r2SCAN meta-GGA predicts that SbO3H (Cc) has an enthalpy of formation of -1.31 eV per atom.
r2SCAN meta-GGA gives BeCuSi (P4/nmm) an enthalpy of formation of 0.11 eV per atom.